Simulation summary

## hexagonal CaCdOS (P63mc)
DFT (PBEsol) results
formation enthalpy: -1.7 eV/atom

## Mg4HfSnO8 (F-43m)
DFT (PBEsol) results
B_0: 151 GPa

## BeMn2O3 (Imm2)
DFT (r2SCAN) results
remark: not the ground state
directional harmonic mean hole mass ⟨1/m_h*⟩⁻¹: 0.756 m₀
maximum atom-resolved spin moment: 4.193 μ_B

## cubic CuHfInPd (F-43m)
DFT (PBEsol) results
remark: without LO-TO splitting
highest optical phonon frequency at Γ: 163 cm⁻¹

## cubic Be4OSe3 (P-43m), uniaxially strained by -1% along [110]
PET-OMat-S (machine-learned potential) results
strain energy per atom: 0.783 meV per atom
longitudinal stress in uniaxial tension (+) or compression (−): -1.718 GPa

## triclinic C2N2SnTe2 (P-1)
rVV10 results
average volume per atom: 25 Å^3/atom

## trigonal AlGe2MgY (P3m1)
DFT (r2SCAN) results
average volume per atom: 22 Å^3/atom

## monoclinic Hg2Mg2NiRh (C2)
HISS results
DOS near E_F (about ±0.4 eV): 0.280 states/eV per atom
mixing enthalpy with respect to I422 Mg4RhNi and I422 Hg4RhNi: -73.95 meV per atom

## tetragonal AlCNbSc2 (P4/mmm), in the Sc2ZrAlC lattice
r2SCAN+SOC results
theoretical bandgap energy: 0.0 eV

## trigonal Ag2CaP2Sr (P-3m1)
PET-MAD-S 1.6 (machine-learned potential) results
second-order elastic constant C44: 32.34 GPa
Poisson's ratio (Hill): 0.247
aggregate compressional wave velocity V_P: 4.653 km s⁻¹
aggregate shear-wave velocity V_S: 2.697 km s⁻¹
Debye temperature Θ_D from the average sound velocity: 317.8 K

## rhombohedral O6SiSnZn2 (R3), (11-20) in-plane biaxial strain of +3.6%
LDA+U results
average electronic part of the relative permittivity: 4.482
isotropically averaged refractive index n(λ → ∞): 2.117

## rhombohedral AgInSeTe (R-3m)
DFT (PBEsol) results
average volume per atom: 26 Å^3/atom

## tetragonal Mo5Sc (P4/mmm)
DFT (PBEsol) results
theoretical bandgap energy: 0.0 eV

## In2S3 (R-3c), -3% biaxial strain in the (11-20) plane
r2SCANh results
theoretical smallest valence-to-conduction band gap at the same k-point: 1.974 eV
experimental value: unstrained In2S3 (β, I41/amd): smallest direct gap = 2.0 eV (300 K, optical)

## orthorhombic NRu2Zr (Cmmm)
hybrid DFT (HSE06) results
remark: doubtful
mean magnitude of the group velocity on the Fermi surface: 4.091 10⁵ m/s

## tetragonal Ba4InZn (P4/mmm)
DFT (PBEsol) results
B_0: 15 GPa

## thortveitite-type Ge2O7Sc2, +1.5% biaxial strain parallel to (100), zero out-of-plane strain
DFT (PBEsol) results
remark: without LO-TO splitting
highest optical phonon frequency at Γ: 968 cm⁻¹

## monoclinic C4NbTaV2 (P2/m)
DFT (r2SCAN) results
average volume per atom: 10 Å^3/atom

## Fr2Ga2As2O (C2/m)
r2SCAN+D3(BJ) results
remark: without LO-TO splitting
highest optical phonon frequency at Γ: 639 cm⁻¹

## PtAu (Pmmn)
hybrid DFT (HSE06) results
DOS near E_F (about ±0.2 eV): 0.627 states/eV per atom
mean magnitude of the group velocity on the Fermi surface: 5.291 10⁵ m/s

## KHSe (R3m)
MACE-MPA-0 (machine-learned potential) results
remark: without LO-TO splitting
highest optical phonon frequency at Γ: 2328 cm⁻¹

## orthorhombic Br2ClLa (Cmcm)
HISS results
electron effective mass m*: 1.77 m₀

## HfAuCu4 (F-43m), at 8 GPa
r2SCAN+SOC results
DOS near E_F (about ±0.2 eV): 0.501 states/eV per atom

## orthorhombic Be2HgSSe2 (Cmc21)
evGW@r2SCAN results
theoretical bandgap energy: 3.4 eV